Within transition-state theory on rev-vdW-DF2//r²SCAN+rVV10, the reaction BCl2* + H* → BCl* + HCl(g) (elimination from an adsorbed fragment; the group's Cl leaves with the other site's H, and its B atom bonds to that site) at neighbouring atoms of two dimers in one row (Ge-BCl2 and Ge-H) on otherwise hydrogen-covered germanium (001)-(2×1) surface (in-plane supercell area 2.56 nm²) (remark: not checked against measurements; a higher saddle may lie on the way) is found to have a log10(k/s⁻¹) at 300 °C of -6.5, a log10(k/s⁻¹) at 400 °C of -3.5 and a log10(k/s⁻¹) at 500 °C of -1.3. The reaction O-GaMe2* + Me2NNH2 → O-GaMe(NHNMe2)* + CH4 (co-reactant's ligand exchange; following O-H* + GaMe3 → O-GaMe2* + CH4; the grafted Ga is bonded to one O and one OH of the surface) on SiO₂(101) (α-cristobalite, 4.9 single silanols/nm²) (A_cell = 1.63 nm²) was studied in transition-state theory on HSE06-D3(BJ)//r²SCAN+rVV10 (remark: r2SCAN+rVV10 missed its lab check on barriers), where its log10 of the first-order rate constant in s⁻¹ for barrier crossing from the adsorbed state at 100 °C equals -4.0, its log10 of the first-order rate constant in s⁻¹ for barrier crossing from the adsorbed state at 200 °C equals -0.7, its log10 of the first-order rate constant in s⁻¹ for barrier crossing from the adsorbed state at 300 °C equals 1.5 and its log10 of the first-order rate constant in s⁻¹ for barrier crossing from the adsorbed state at 400 °C equals 3.0.